With transition-state theory on ωB97M-V//PBE0-D3(BJ), we obtain for the gas-phase reaction AlMeCl2 + H2O → AlCl2(OH) + CH4 (remark: not checked against measurements; the reactants first form a complex; the barrier from the reactants' complex may be much higher) a log10 of the rate per molecule in s⁻¹ at a co-reactant partial pressure of 100 Pa and 200 °C of 2.8, a log10 of the rate per molecule in s⁻¹ at a co-reactant partial pressure of 100 Pa and 300 °C of 2.7 and a log10 of the rate per molecule in s⁻¹ at a co-reactant partial pressure of 100 Pa and 400 °C of 2.6.
With transition-state theory on ωB97M(2)//PBE0-D3(BJ), we obtain for the gas-phase reaction Co(Me-amd)3 + H2O → Co(OH)(Me-amd)2 + HMe-amd (Me-amd: N,N'-dimethylacetamidinato) (remark: not checked against measurements; the saddle lies below the separated products; far from the other functionals; the products need a change of spin; the barrier from the reactants' complex may be much higher) a log10 of the rate per molecule in s⁻¹ at a co-reactant partial pressure of 100 Pa and 200 °C of -3.0, a log10 of the rate per molecule in s⁻¹ at a co-reactant partial pressure of 100 Pa and 300 °C of -1.9 and a log10 of the rate per molecule in s⁻¹ at a co-reactant partial pressure of 100 Pa and 400 °C of -1.1.